DFT results

* Ba₄Nb₂O₉ (space group P6₃/m), thulium-for-barium substitution, Wyckoff position 4f (1/3, 2/3, 0.14): r2SCAN with HSE06 band edges zero-phonon line for hole capture in charge state 0 4.00 eV, lattice relaxation energy for hole capture by the 0 charge state 1.09 eV, average phonon energy for hole capture in charge state 0 65 meV, lower-bound estimate of the Huang–Rhys parameter S for hole trapping in charge state 0 16.9, classical barrier for nonradiative hole capture in charge state 0 1.92 eV, emission peak energy for radiative hole capture in charge state 0 2.90 eV
* cubic O₃Y₂ (space group Ia3̄), germanium–hafnium defect pair (Ge_{Y}–Hf_{Y}): PBE0 ε(+2/0) − Ev 3.70 eV, ε(0/-1) − Ev 5.18 eV, ε(-1/-2) − Ev 5.48 eV
* Hg₃Zr (space group Pm3̄m), (111)-oriented surface, Hg3Zr-terminated, with Hg3Zr beneath: r²SCAN mean tensile surface stress (τ11 + τ22)/2 1.5 N/m
* CaAl2O4 (space group P21/c), (001) surface, ending in O over 2 O, from the bulk band edges: HSE06 ionization potential (IP) 7.91 eV
* Zn2SnGeP4 (space group I-4), (101) surface, ending in P over Zn, P and Ge, from the bulk band edges: HSE06 ionization potential (IP) 5.40 eV
* NbPd3Zn2 (space group P4/mmm), (001) surface, ending in half a plane of Zn over Pd and Nb: r²SCAN workfunction 4.18 eV
* Na₃Se₄Si (space group P2₁/c): r2SCAN+rVV10 formation energy -1.01 eV per atom
* Lu3B5O12 (space group Pmna), C on O's site, site 4g at 0.25 0.66 0.25: r2SCAN with HSE06 band edges (remark: further charges may be stable) ε(0/-1) − Ev 2.69 eV, Ec − ε(0/-1) 4.47 eV, ε(-1/-2) − Ev 4.49 eV, Ec − ε(-1/-2) 2.68 eV
* YScSe3 (space group C2/m), interstitial Sc, in the growth that favours it most: r2SCAN+rVV10 with HSE06 band edges (remark: further charges may be stable) defect formation energy of the +3 charge state for EF at the valence band edge -3.54 eV, defect formation energy of the +2 charge state for EF at the valence band edge -2.27 eV
* Pd₂Se₃Tl (space group P3̄m1), (0001)-oriented surface, Tl-terminated, with 3 Se beneath: r²SCAN calculated surface bandgap Eg 0.22 eV
* Cu₃Ni (space group Pm3̄m), (111)-oriented surface, Cu3Ni-terminated, with Cu3Ni beneath: r²SCAN vertical relaxation of surface copper (negative towards the centre of the slab) -0.01 Å, vertical relaxation of surface nickel (negative towards the centre of the slab) -0.06 Å
* baddeleyite (O₂Zr), chlorine-for-oxygen substitution, 4e site at (0.43, 0.17, 0.66), most favorable growth conditions for the defect: r2SCAN with HSE06 band edges defect formation energy with EF halfway between the VBM and CBM 0.63 eV
* Ba4YSbO8 (space group Cmmm), (111) surface, ending in O over 2 Ba, from the bulk band edges: HSE06 conduction band minimum below the vacuum level -0.16 eV
* β-N₄Si₃ (space group P6₃/m), aluminum–hafnium defect pair (Al_{Si}–Hf_{Si}): HSE06 ε(0/-1) − Ev 0.70 eV, Ec − ε(0/-1) 5.07 eV
* CoO₆RuSr (space group P312), (112̄2)-oriented surface, terminated by a half layer of O, with O, a half layer of O and SrCoRu beneath, from the bulk band edges: r2SCAN+U ionization potential (IP) 6.32 eV
* crednerite CuMnO₂: r2SCAN+U ΔE_hull 0.0 meV per atom, density 5.40 g/cm³; vs measured: density = 5380 kg/m³ (crednerite)
* BaZrF6 (space group Cmme), (110) surface, ending in 2 F over F, from the bulk band edges: r²SCAN ionization potential (IP) 9.09 eV
* Er2Mg2Ru (space group I4/mmm), (103) surface, ending in half a plane of Ru over Er: r²SCAN vertical relaxation of surface ruthenium (negative towards the centre of the slab) -0.52 Å
* Mn3Al10 (space group P63/mmc), (0001) surface, ending in 3 Al over Mn3Al3: r²SCAN workfunction 4.03 eV
* AsCuO₄ (space group C2/m), native copper interstitial: r2SCAN+rVV10 with HSE06 band edges (remark: further charges may be stable) N_unpaired (q = +3) 0.00, N_unpaired (q = +2) 1, N_unpaired (q = +1) 0.00
* ferroelectric orthorhombic HfO₂, aluminum–tantalum defect pair (Al_{Hf}–Ta_{Hf}): PBE0 (remark: some electrons of Al_Hf–Ta_Hf(-5) may be the host's own; Al_Hf–Ta_Hf(-5) may not be converged; some electrons of Al_Hf–Ta_Hf(-6) may be the host's own; Al_Hf–Ta_Hf(-6) may not be converged) ε(-5/-6) − Ev 6.12 eV
* Co₂Mn₀.₅Ta₀.₅Al (space group Fm3̄m), randomly mixed alloy: r²SCAN formation energy -0.44 eV per atom
* cubic SrTiO3 (space group Pm-3m), interstitial Ti: HSE06 (remark: The perfect crystal gains by a distortion that a defect or a carrier set off in the larger supercell, so it is probably unstable at 0 K, and these numbers are for the undistorted form) ε(+4/+3) − Ev 2.53 eV, Ec − ε(+4/+3) 0.81 eV
* In₂O₅Sn (space group Cmcm), indium monovacancy, defect formation energy minimized over growth conditions: r2SCAN with HSE06 band edges (remark: further charges may be stable) defect formation energy of the +2 charge state for EF at the valence band edge 3.46 eV, defect formation energy of the +1 charge state for EF at the valence band edge 4.28 eV, defect formation energy of the 0 charge state for EF at the valence band edge 5.96 eV, defect formation energy of the -1 charge state for EF at the valence band edge 7.80 eV, defect formation energy of the -2 charge state for EF at the valence band edge 9.50 eV, defect formation energy of the -3 charge state for EF at the valence band edge 12.01 eV